sodium (space group P6$_{3}$/mmc, hexagonal) / WC / DOS within ~0.2 eV of E$_{F}$: 0.466 states/eV per atom / mean Fermi velocity ⟨v$_{F}$⟩: 10.23 10⁵ m/s
NbWS2Se2, sheet, +0.75% biaxial strain in its plane / GGA-PBEsol / DOS within ~0.2 eV of E$_{F}$: 0.576 states/eV per atom / strain energy: 1.296 meV per atom / average in-plane stress (tensile positive): 1.068 N/m
VSn$_{2}$S$_{3}$Se$_{3}$ (space group P3m1, trigonal) / GGA-PBE / DOS within ~0.2 eV of E$_{F}$: 0.259 states/eV per atom / spin polarization around the Fermi energy: 72.70 % / largest on-site spin moment: 1.592 μB
NbMo$_{3}$ (space group Cmmm, orthorhombic), uniaxially strained by -1% along [010] / GGA-PBEsol / DOS within ~0.2 eV of E$_{F}$: 0.511 states/eV per atom / mean Fermi velocity ⟨v$_{F}$⟩: 7.159 10⁵ m/s / strain energy: 1.451 meV per atom / stress along the uniaxial loading direction (positive for tension): -2.917 GPa
Hf$_{2}$Ta$_{3}$C$_{5}$ (space group C2/m, monoclinic) / GGA-PBE / DOS within ~0.2 eV of E$_{F}$: 0.269 states/eV per atom
HgSnSe$_{3}$ (space group P3m1, trigonal), uniaxially strained by +3.6% along [11$\bar{2}$0] / LDA / DOS within ~0.2 eV of E$_{F}$: 0.564 states/eV per atom / strain energy: 5.261 meV per atom / stress along the uniaxial loading direction (positive for tension): 1.901 GPa
TeCrO6 (space group Amm2) / rev-vdW-DF2 / DOS within ~0.2 eV of E$_{F}$: 0.223 states/eV per atom
SrRu$_{2}$As$_{2}$ (space group I4/mmm, tetragonal) / GGA-PBEsol / DOS within ~0.2 eV of E$_{F}$: 0.342 states/eV per atom
NbAu2 (space group P6/mmm), at 3 GPa / LDA+U / DOS within ~0.2 eV of E$_{F}$: 0.298 states/eV per atom
silicon-II, uniaxially strained by +3% along [110] / GGA-PBEsol / DOS within ~0.2 eV of E$_{F}$: 0.362 states/eV per atom / mean Fermi velocity ⟨v$_{F}$⟩: 12.81 10⁵ m/s / stress along the uniaxial loading direction (positive for tension): 4.230 GPa
Hf$_{2}$CN (space group R$\bar{3}$m, rhombohedral) / GGA-PBE / DOS within ~0.2 eV of E$_{F}$: 0.225 states/eV per atom
Rh$_{2}$CdSn (space group Fm$\bar{3}$m, cubic), under 7.5 GPa / vdW-DF2 / DOS within ~0.2 eV of E$_{F}$: 0.674 states/eV per atom / mean Fermi velocity ⟨v$_{F}$⟩: 3.683 10⁵ m/s
Mg$_{2}$MnB$_{6}$ (space group C2/m, monoclinic) / r²SCAN / DOS within ~0.2 eV of E$_{F}$: 0.204 states/eV per atom / spin polarization around the Fermi energy: 14.37 % / largest on-site spin moment: 3.432 μB
rutile vanadium dioxide (space group P4$_{2}$/mnm, tetragonal), uniaxially strained by +2% along [100] / LDA / DOS within ~0.2 eV of E$_{F}$: 0.685 states/eV per atom / spin polarization around the Fermi energy: 41.93 % / largest on-site spin moment: 0.814 μB
ZrTa$_{2}$NbN$_{4}$ (space group Cmmm, orthorhombic), under 1.5 GPa / GGA-PBE / DOS within ~0.2 eV of E$_{F}$: 0.387 states/eV per atom
LaRu3Si2 (space group P6/mmm), at 8 GPa / GGA-PBEsol / DOS within ~0.2 eV of E$_{F}$: 0.892 states/eV per atom
SnGe3 (space group P-4m2) / LAK (remark: doubtful) / DOS within ~0.2 eV of E$_{F}$: 0.022 states/eV per atom
Ti$_{2}$CN (space group Pmm2, orthorhombic), biaxially strained by +2.4% in the (100) plane, cell otherwise fixed / GGA-PBE / DOS within ~0.2 eV of E$_{F}$: 0.774 states/eV per atom / mean Fermi velocity ⟨v$_{F}$⟩: 2.129 10⁵ m/s / strain energy: 19.35 meV per atom / mean in-plane stress σ$_{∥}$ (positive = tensile): 11.75 GPa
TaWO$_{4}$ (space group P$\bar{6}$m2, hexagonal), biaxially strained by +1.5% in the (0001) plane / optB86b-vdW / DOS within ~0.2 eV of E$_{F}$: 0.493 states/eV per atom
Pb$_{2}$CGe (space group P3m1, trigonal), under 8 GPa / LDA / DOS within ~0.2 eV of E$_{F}$: 0.329 states/eV per atom
1T-titanium diselenide, under 2 GPa / GGA-PBE / DOS within ~0.2 eV of E$_{F}$: 0.309 states/eV per atom / mean Fermi velocity ⟨v$_{F}$⟩: 4.490 10⁵ m/s
D022 TiAl3 (space group I4/mmm) / GGA-PBE / DOS within ~0.2 eV of E$_{F}$: 0.436 states/eV per atom / mean Fermi velocity ⟨v$_{F}$⟩: 4.610 10⁵ m/s
W3Al (space group Immm), +3.6% uniaxial strain along [001] / LDA / DOS within ~0.2 eV of E$_{F}$: 0.687 states/eV per atom / mean Fermi velocity ⟨v$_{F}$⟩: 3.892 10⁵ m/s
B2 AlCo (space group Pm$\bar{3}$m, cubic) / GGA-PBE / DOS within ~0.2 eV of E$_{F}$: 0.441 states/eV per atom / mean Fermi velocity ⟨v$_{F}$⟩: 3.130 10⁵ m/s